First-principles data

Crystal & Case & Method & Remark & Energy of adsorption, negative when adsorption is favorable [eV] \\
\hline
B$_2$H$_6$/amorphous SiO$_2$ adsorption system, dried surface with strained, exposed silicon and 1.4 free OH per nm² & coverage 0.69 per nm², intact & ωB97M-V//r2SCAN+rVV10 & the same calculation in r2SCAN+rVV10 missed its lab check; one small patch, and a learned potential made the glass; the surface is metastable, as it has a lower form & -0.41 \\